Simulation summary

Formula & Symmetry & System & Method & Remark & Work function Φ [eV] \\
\hline
Ni$_{2}$CuAl$_{4}$ & #38 & (010) surface plane, 5.5 Å film & r2SCAN & doubtful: the cells may differ in a second way, such as a distortion that only some of them made, so their differences needn't come from the stated change & 4.19 \\
AgGa$_{2}$Al$_{3}$ & #12 & (010) surface plane, 8.7 Å film & PBEsol & - & 4.06 \\
ZrTiN & C2/m & (001) surface, 4.9 Å film & vdW-DF-C09 & - & 3.30 \\
RuCuO4 & P21/c & (001) surface, 10.3 Å film & HSE06 & - & 6.23 \\
Y$_{2}$PdGe & #11 & (010) surface plane, 12.8 Å film & r2SCAN+SOC & - & 3.34 \\
Ba$_{2}$Ag$_{2}$Sn & #15 & (010) surface plane, 9.4 Å film & PBEsol & - & 2.83 \\
Ca$_{2}$PdAu & - & (110) surface slab, about 10 Å thick, with Ba for the outermost Ca & optB88-vdW & - & 2.19 \\
Nb$_{4}$SnC$_{2}$S & #187 & (11$\bar{2}$0) surface plane, 6.5 Å film & HSE06 & - & 3.89 \\
PtAgBi$_{2}$ & #164 & (10$\bar{1}$0) surface plane, 11.5 Å film & r2SCAN & - & 4.14 \\
MoRu$_{2}$Ni$_{2}$ & #107 & (110) surface plane, 3.7 Å film & r2SCAN+rVV10 & - & 4.78 \\
Ba$_{4}$LaO$_{5}$ & #79 & (100) surface plane, 12.8 Å film & HSE06 & - & 2.40 \\
MgZrZn$_{2}$ & - & (110) surface slab, about 12 Å thick & HSE12s & - & 4.35 \\
Hf$_{2}$Ti$_{4}$In$_{2}$C & #139 & (101) surface plane, 9.8 Å film & PBEsol & - & 4.34 \\
VGa$_{3}$ & #139 & (100) surface plane, 5.5 Å film & PBEsol & - & 4.50 \\
hafnium disilicide & - & (0001) surface slab, about 11 Å thick, with Nb for the outermost Hf & r2SCAN & - & 3.96 \\
Ba$_{2}$Sr$_{2}$Ca$_{3}$ & #2 & (010) surface plane, 17.0 Å film & HSE06 & - & 2.66 \\